Calculated properties

Pb2MnHfSi2 (#12), at the lattice parameters of NbMnPb2Si2 / optB88-vdW / electronic DOS in a window of about ±0.2 eV centered on the Fermi energy: 0.636 states/eV per atom / spin polarization ratio near the Fermi energy: -29.76 % / largest on-site spin moment: 3.350 μB